Q: What does rev-vdW-DF2 give for solid Zn3(C6H12NO)3(Me)3 (C6H12NO has SMILES CC([O-])=NC(C)(C)C) (molecular crystal, space group P-1, 2 formula units per primitive cell)?
A: The mean Zn-N bond length is 2.017 angstrom, the mean Zn-O bond length is 2.193 angstrom, the mean Zn-C bond length is 1.959 angstrom, the nearest O–H distance between neighboring molecules is 2.45 angstrom, the shortest intermolecular H···H distance is 2.18 angstrom and the nearest C–H distance between neighboring molecules is 2.79 angstrom.